Simulation summary

r2SCAN run on LiVF6 (C2/m) finished: splitting of the top two valence bands = 0.07 eV
r2SCAN run on Na2VOF5 (P1) finished: splitting of the top two valence bands = 0.08 eV
r²SCAN+rVV10 run on C6H4N2O7U (C2) finished: splitting of the top two valence bands = 0.01 eV
r²SCAN+rVV10 run on K3Mg2Br7 (Cmmm) finished: splitting of the top two valence bands = 0.03 eV
r²SCAN+rVV10 run on BaTa2Se6 (P-31m) finished: splitting of the top two valence bands = 0.00 eV
r²SCAN+rVV10 run on Cs8OCl3F3 (R-3m) finished: splitting of the top two valence bands = 0.00 eV
r2SCAN run on Sr2P2TeO9 (P-1) finished: splitting of the top two valence bands = 0.11 eV
r²SCAN+rVV10 run on RbLiB2Br8 (R-3) finished: splitting of the top two valence bands = 0.00 eV
r²SCAN+rVV10 run on C17H10N2O4 (P-1) finished: splitting of the top two valence bands = 0.01 eV
r²SCAN+rVV10 run on RbLiTeCl6 (P312) finished: splitting of the top two valence bands = 0.81 eV
r2SCAN run on bridgmanite (MgSiO3) (Pnma) finished: splitting of the top two valence bands = 0.02 eV
r²SCAN+rVV10 run on Cs2Ba2US6 (C2/m) finished: splitting of the top two valence bands = 0.11 eV